Calculations on a random atom in amorphous mixed oxide of indium, gallium and zinc in the atomic proportions 2:1:1 (defect-free) with LAK ΔSCF on r²SCAN geometries (remark: not checked against measurements; a learned potential made the glass) yield a core-level O 1s binding-energy shift (relative to its element's mean in the defect-free film, mean over the 6 sites where it's bonded to 3 In) of -0.40 eV, a core-level O 1s binding-energy shift (relative to its element's mean in the defect-free film, mean over the 5 sites where it's bonded to 3 In and 1 Ga) of 0.24 eV, a core-level O 1s binding-energy shift (relative to its element's mean in the defect-free film, mean over the 7 sites where it's bonded to 3 In and 1 Zn) of 0.01 eV, a core-level O 1s binding-energy shift (relative to its element's mean in the defect-free film, mean over the 6 sites where it's bonded to 4 In) of -0.20 eV, a core-level O 1s binding-energy shift (relative to its element's mean in the defect-free film, mean over the 6 sites where it's bonded to 1 In and 2 Ga) of 0.30 eV and a core-level O 1s binding-energy shift (relative to its element's mean in the defect-free film, mean over the 4 sites where it's bonded to 1 In, 1 Ga and 1 Zn) of -0.02 eV. With PBEsol ΔSCF on HSE06 geometries, we obtain for an O atom (bonded to 1 H at 0.97 Å, 1 Zn at 1.99 Å and 2 Hf at 2.23 to 2.75 Å; bonded to the added H; 0.1 Å into the amorphous InGaZn4O7 from the interface) at an O vacancy with added 2 H (charge +2; 0.1 Å into the amorphous InGaZn4O7 from the interface) in a stack of amorphous HfO2 film on amorphous InGaZn4O7 (remark: atoms' shifts narrowly missed their lab check; one small model of the interface; includes a wider rearrangement of the stack) a core-level O 1s binding-energy shift (relative to the mean line inside the amorphous InGaZn4O7 without the defect) of 1.33 eV, an initial-state part of the O 1s shift (relative to the mean line inside the amorphous InGaZn4O7 without the defect) of 0.54 eV and a final-state (screening) part of the O 1s shift (relative to the mean line inside the amorphous InGaZn4O7 without the defect) of 0.79 eV. With r²SCAN ΔSCF, we obtain for a random atom in amorphous mixed oxide of indium, gallium and zinc in the atomic proportions 1:2:1 (defect-free) (remark: not checked against measurements; a learned potential made the glass) a core-level O 1s binding-energy shift (relative to its element's mean in the defect-free film, mean over the 3 sites where it's bonded to 1 In, 2 Ga and 1 Zn) of 0.55 eV, a core-level O 1s binding-energy shift (relative to its element's mean in the defect-free film, mean over the 3 sites where it's bonded to 1 In, 1 Ga and 1 Zn) of -0.18 eV, a core-level Zn 2p binding-energy shift (relative to its element's mean in the defect-free film, mean over 8 sites) of -0.06 eV, a core-level Zn 2p binding-energy shift (relative to its element's mean in the defect-free film, lowest of 8 sites) of -0.42 eV, a core-level Zn 2p binding-energy shift (relative to its element's mean in the defect-free film, highest of 8 sites) of 0.21 eV and a scatter (1σ) of the core-level Zn 2p binding-energy shift (over 8 sites) of 0.21 eV. Calculations on an O atom (bonded to 2 Si at 1.61 to 1.65 Å with an angle of 137°; 2.3 Å from the defect's centre; 0.3 Å into the amorphous SiO2 from the interface) at an O vacancy with added H (charge -1; 1.1 Å into the Si from the interface) in a stack of (001)Si/SiO2 structure (model no. 2) with r²SCAN ΔSCF on HSE06 geometries (remark: atoms' shifts narrowly missed their lab check; one small model of the interface; the passivant doesn't stay bonded at the defect) yield a core-level O 1s binding-energy shift (relative to the mean line inside the amorphous SiO2 without the defect) of -1.27 eV. With r²SCAN ΔSCF, we obtain for an O atom (neighbours Ga at 1.86 Å (which has 4 O), Zn at 1.95 Å (4 O), In at 2.11 Å (5 O)) in amorphous InGaZnO4 of low density (5.24 g/cm³) (defect-free, quenched sample 1) (remark: not checked against measurements; a learned potential made the glass) a core-level O 1s binding-energy shift (relative to its element's mean in the defect-free film) of -0.17 eV. Calculations on an O atom (in C7H11HfO2; bonded to C and Hf; accepting an H bond from O) of the adsorbed product of the step O-Hf(MeCp)2(OMe)* + H2O → O-Hf(MeCp)(OH)(OMe)* + MeCpH (earlier: Hf(MeCp)2Me(OMe) binds at O-H and loses Me as CH4) on α-cristobalite SiO2(101) with 4.9 single silanols per nm² (coverage 0.61 per nm²) with HSE06 ΔSCF on r²SCAN+rVV10 geometries (remark: not checked against measurements; the product may have lower forms) yield a core-level O 1s binding-energy shift (relative to O bonded to C and Hf in gaseous Hf(MeCp)2Me(OMe)) of 0.90 eV. With PBEsol ΔSCF on r²SCAN+rVV10 geometries, we obtain for an O atom (bonded to C, and to Hf of the surface) of intact adsorbed HCOOH on hydroxylated monoclinic HfO2(-111), with 2.3 terminal OH and 2.3 bridging OH per nm² (coverage 0.76 per nm²) (remark: not checked against measurements; at best metastable, as a reacted form is lower) a core-level O 1s binding-energy shift (relative to O bonded to C in gaseous HCOOH) of -1.15 eV. With HSE06 ΔSCF on r²SCAN geometries, we obtain for an O atom (neighbours Ga at 1.86 Å (which has 5 O), Ga at 1.89 Å (5 O), Zn at 1.98 Å (5 O); 3.01 Å from the defect) at interstitial H (charge -1; as H on metal; nearest metals Ga at 1.6 Å, Ga at 2.4 Å, Ga at 2.9 Å, Ga at 3.0 Å and Zn at 3.1 Å) in amorphous Ga-Zn-O with Ga:Zn = 5:1 (remark: not checked against measurements; a learned potential made the glass; usually not the lowest form at this charge; without the cell's charged background, about 0.2 eV higher per unit of positive charge) a core-level O 1s binding-energy shift (relative to its element's mean in the defect-free film) of -0.65 eV. With PBEsol ΔSCF on r²SCAN geometries, we obtain for an O atom (bonded to 3 Hf at 2.02 to 2.09 Å; 2.5 Å from the defect's centre; 4.3 Å into the monoclinic HfO2(010) from the electrode's outer plane) at interstitial O (2.1 Å into the monoclinic HfO2(010) from the electrode's outer plane) in a stack of monoclinic HfO2(010) between TiN(001) electrodes (remark: atoms' shifts narrowly missed their lab check; one small model of the interface; the stack has a lower, rebuilt form; includes a wider rearrangement of the stack; atoms move off their sites; the shift's zero is unsure by a few tenths of an eV) a core-level O 1s binding-energy shift (relative to the mean line 3 to 5.5 Å from the metal in the monoclinic HfO2(010) without the defect) of -0.40 eV, an initial-state part of the O 1s shift (relative to the mean line 3 to 5.5 Å from the metal in the monoclinic HfO2(010) without the defect) of -0.52 eV and a final-state (screening) part of the O 1s shift (relative to the mean line 3 to 5.5 Å from the metal in the monoclinic HfO2(010) without the defect) of 0.12 eV. With PBEsol ΔSCF on HSE06 geometries, we obtain for an O atom (bonded to 3 Al at 1.79 to 1.81 Å; 2.8 Å from the defect's centre; 1.5 Å into the amorphous Al2O3 from the interface) at an O vacancy with added N (charge -1; 0.1 Å into the amorphous InGaZnO4 from the interface) in a stack of amorphous Al2O3 film on amorphous InGaZnO4 (remark: atoms' shifts narrowly missed their lab check; one small model of the interface; includes a wider rearrangement of the stack) a core-level O 1s binding-energy shift (relative to the same atom without the defect) of -0.40 eV, an initial-state part of the O 1s shift (relative to the same atom without the defect) of -0.31 eV and a final-state (screening) part of the O 1s shift (relative to the same atom without the defect) of -0.09 eV. Calculations on an O atom (bonded to 2 Hf at 2.00 to 2.05 Å and 1 Ti at 2.02 Å; 2.0 Å into the amorphous HfO2 from the electrode's outer plane) in a stack of HfO2 (amorphous) contacted on both sides by Ti3AlC(001) with PBEsol ΔSCF on r²SCAN geometries (remark: atoms' shifts narrowly missed their lab check; one small model of the interface; the stack's own moments are left out; the shift's zero is unsure by a few tenths of an eV) yield a core-level O 1s binding-energy shift (relative to the mean line 3 to 5.5 Å from the metal in the amorphous HfO2) of -0.51 eV, an initial-state part of the O 1s shift (relative to the mean line 3 to 5.5 Å from the metal in the amorphous HfO2) of -0.19 eV and a final-state (screening) part of the O 1s shift (relative to the mean line 3 to 5.5 Å from the metal in the amorphous HfO2) of -0.32 eV. With HSE06 ΔSCF on r²SCAN geometries, we obtain for an O atom (neighbours Zn at 2.03 Å (which has 3 O), In at 2.11 Å (4 O), In at 2.19 Å (6 O), In at 2.25 Å (6 O); 2.56 Å from the defect) at interstitial H (charge -1; as H on metal; nearest metals Zn at 1.7 Å, In at 2.0 Å, Zn at 2.5 Å, Ga at 3.1 Å and Zn at 3.1 Å) in amorphous mixed oxide of indium, gallium and zinc in the atomic proportions 1:1:2 (remark: not checked against measurements; a learned potential made the glass; usually not the lowest form at this charge; without the cell's charged background, about 0.2 eV higher per unit of positive charge) a core-level O 1s binding-energy shift (relative to its element's mean in the defect-free film) of -0.34 eV.